Within r²SCAN+rVV10, Cs₂ScRe(CN)₆ in Fm-3m, #225 is found to have a net moment of 0.00 μB per atom.
LiHf3AlC4 in R3m was studied in DFT-r2SCAN, where its net moment equals 0.00 μB per atom.